First-principles data

When HfV2N3 (I4/mmm) is calculated with MACE-MPA-0 (machine-learned potential), the heat of formation is -1.31 eV/atom. When ordered In0.5Al0.5Sb (I-42d) (+3% equibiaxial strain in (001), other strain components zero) is calculated with DFT-PBEsol, the mean NN distance is 2.763 Å, the smallest first-neighbour distance of aluminum is 2.726 Å and the maximum first-shell bond length around aluminum is 2.726 Å.